Calculated properties

We ran PBEsol+DMFT on hexagonal C$_{2}$GaNb$_{4}$P [P$\bar{6}$m2, no. 187] and found that its computed electronic band gap is 0.00 eV.
When tetragonal BrINa$_{2}$O$_{8}$ [I$\bar{4}$m2, no. 119] is calculated with DD-r2SCANH, the computed electronic band gap is 6.66 eV.
We ran PBEsol on hexagonal Au$_{2}$Lu [P6/mmm, no. 191] (+3.6% [0001] uniaxial strain, lateral dimensions fixed) and found that its density of electronic states g(E) within roughly 0.2 eV on either side of the Fermi level is 0.596 states/eV per atom, its mean magnitude of the group velocity on the Fermi surface is 5.986 10⁵ m/s and its uniaxial stress σ (positive in tension) is 4.199 GPa.
We ran PET-MAD-S 1.6 (machine-learned potential) on MgY3Rh3Zn2 [Amm2] and found that its Hill shear modulus is 32.87 GPa, its Young's modulus E in the Hill approximation is 88.15 GPa, its Poisson's ratio (Voigt–Reuss–Hill average) is 0.341, its polycrystalline P-wave velocity is 4.417 km s⁻¹, its transverse wave speed c$_{T}$ in a polycrystalline solid is 2.170 km s⁻¹ and its elastic Debye temperature θ$_{D}$ is 270.4 K.